Computed values

Cl3CoTl (P6_3/mmc, #194), neutral interstitial O atom, 30 atoms/cell / DFT-r2SCAN / total magnetic moment per cell 18 μ_B / largest atomic spin magnetic moment 2.632 μ_B
O4Sc2Sr (Cmcm, #63), neutral missing Sc atom, 42 atoms/cell / DFT-PBEsol / total magnetic moment per cell 2.999 μ_B / largest atomic spin magnetic moment 0.504 μ_B
LaLuO3 (Pnma), Ti substituting for Lu, 1 in 8 / r2SCAN+rVV10 / total magnetic moment per cell 1 μ_B / largest atomic spin magnetic moment 0.712 μ_B
Na2MoO4 (Fddd), Nb substituting for Mo, 1 in 4 / r2SCAN+rVV10 / total magnetic moment per cell 1 μ_B / largest atomic spin magnetic moment 0.227 μ_B
CdMgTe2 (Cm, #8), substitutional Sb impurity at the Cd site (site 1 of 2), 1 in every 12 substituted / DFT-PBEsol / total magnetic moment per cell 1 μ_B / largest atomic spin magnetic moment 0.366 μ_B
Ba2Cu5LaS6 (C2/m, #12), substitutional N impurity at the S site (3-fold site), 1 in every 12 substituted / r2SCAN+D3(BJ) / total magnetic moment per cell 1 μ_B / largest atomic spin magnetic moment 0.174 μ_B
AlB2P2As (Cmc21), neutral P vacancy (next to 2 B), 72-atom cell / DFT-PBEsol (remark: doubtful: it relaxed to a cell whose proportions differ from the given one's by over 8%) / total magnetic moment per cell 0.874 μ_B / largest atomic spin magnetic moment 0.212 μ_B
Cl4Cs2O2Os (I4/mmm, #139), substitutional S impurity at the Cl site, dopant: S, 6.25% / DFT-PBEsol / total magnetic moment per cell 1 μ_B / largest atomic spin magnetic moment 0.353 μ_B
Cd2SSe2Zn (Pm, #6), neutral missing Cd atom (site 2 of 4), 48 atoms/cell / DFT-PBEsol (remark: doubtful: the moment doesn't fit the electron count, so bands are partly filled on this k-mesh) / total magnetic moment per cell 0.677 μ_B / largest atomic spin magnetic moment 0.095 μ_B
Sr4IrO6 (R-3c), Ni substituting for Ir, 1 in 4 / DFT-PBEsol / total magnetic moment per cell 3 μ_B / largest atomic spin magnetic moment 0.496 μ_B
Ba2SrV2O8 (R-3m), neutral O interstitial, 26-atom cell / DFT-PBEsol / total magnetic moment per cell 2 μ_B / largest atomic spin magnetic moment 0.981 μ_B
GeMg2N4Sn (Pc, #7), neutral missing Ge atom, 32 atoms/cell / DFT-PBEsol (remark: doubtful: the moment doesn't fit the electron count, so bands are partly filled on this k-mesh) / total magnetic moment per cell 2.851 μ_B / largest atomic spin magnetic moment 0.517 μ_B
ε-InSe, substitutional Fe impurity at the Se site (site 1 of 2), 1 in every 16 substituted / PBEsol+SOC / total magnetic moment per cell 2.073 μ_B / largest atomic spin magnetic moment 2.652 μ_B / maximum absolute local orbital moment 0.345 μ_B
MoS2Se6W3 (P-6m2, #187), neutral native Mo interstitial, 36 atoms/cell / DFT (LDA) (remark: doubtful) / total magnetic moment per cell 0.269 μ_B / largest atomic spin magnetic moment 0.068 μ_B
CrAlF6 (R-3), neutral Cu interstitial, 32-atom cell / r2SCAN+rVV10 / total magnetic moment per cell 13 μ_B / largest atomic spin magnetic moment 2.782 μ_B
Ti3FePd12 (P-6m2), neutral Ti vacancy (site 1 of 2), 48-atom cell / DFT-PBEsol (remark: doubtful) / total magnetic moment per cell 12.38 μ_B
ScGaO3 (R3), neutral Ga interstitial, 40-atom cell / DFT-r2SCAN / total magnetic moment per cell 1 μ_B / largest atomic spin magnetic moment 0.108 μ_B
In6NP4As (P3m1), neutral P vacancy (site 1 of 4), 36-atom cell / DFT-HSE06 (remark: doubtful) / total magnetic moment per cell 0.500 μ_B / largest atomic spin magnetic moment 0.063 μ_B
Br5Sn2Tl (Fmmm, #69), substitutional In impurity at the Sn site, 1 in every 8 substituted / DFT-r2SCAN / total magnetic moment per cell 1 μ_B / largest atomic spin magnetic moment 0.352 μ_B
Rb2ReFCl5 (I4mm), neutral F vacancy, 36-atom cell / DFT-r2SCAN / total magnetic moment per cell 13 μ_B
InLa3O6 (Cmc2_1, #36), substitutional Pb impurity at the In site, 1 in every 4 substituted / TASK / total magnetic moment per cell 1 μ_B / largest atomic spin magnetic moment 0.274 μ_B
FrLiWO4 (I-4), neutral O interstitial, 28-atom cell / HLE17 / total magnetic moment per cell 2 μ_B / largest atomic spin magnetic moment 1.559 μ_B
MgO6WZn2 (R3, #146), neutral missing Zn atom (6-fold site), 40 atoms/cell / DFT-PBEsol (remark: doubtful) / total magnetic moment per cell 2 μ_B
CuH3NCl (I213), neutral N vacancy, 48-atom cell / r2SCAN+D3(BJ)-ATM / total magnetic moment per cell 1 μ_B / largest atomic spin magnetic moment 0.134 μ_B